A nanosheet of BiSbI$_{6}$ [No. 149] (2 layers) was studied in PBE0@PBE, where its IP equals 6.86 eV.
The (100) surface of CoPdGeSi [P21] (9.4 Å film) was studied in PBEsol, where its electronic DOS in a window of about ±0.2 eV centered on the Fermi energy equals 0.488 states/eV per atom.
A neutral As vacancy (site 2 of 2) in ordered GaP$_{0.6}$As$_{0.4}$ [No. 8] (30-atom cell) was studied in rSCAN (remark: doubtful), where its total spin moment per cell equals 0.111 μ_B and its largest on-site spin moment equals 0.016 μ_B.
A (110)-oriented surface of TaMo$_{4}$ [No. 87] (9.9 Å film) was studied in LDA, where its work function Φ equals 4.19 eV.